DFT results

With DD-r2SCAN, we obtain for Hg on Hf's site in monoclinic HfO2 (P21/c) (net spin 1 μB at charge +1 and 0 μB at charge 0) (remark: the host also self-traps holes; such barriers missed their lab check, and real ones can be far lower) an Eb,p (classical, CC diagram, q = 0 before capture) of 0.17 eV and a Marcus-theory energy barrier to hole capture, initial charge 0 of 0.03 eV. Calculations on C at an interstitial site (C(i)) in beta-silicon nitride (P6_3/m) (spin state with total moment 0 μB for defect charge +4 and 1 μB for defect charge +3) with r2SCAN meta-GGA (remark: a lower electronic state was found; an unsure charge correction; one charge would lose its carrier to a band; the carrier changes its orbital on the way; such barriers missed their lab check, and real ones can be far lower) yield an Eb,p (classical, CC diagram, q = +3 before capture) of 0.64 eV and a Marcus-theory energy barrier to hole capture, initial charge +3 of 0.62 eV.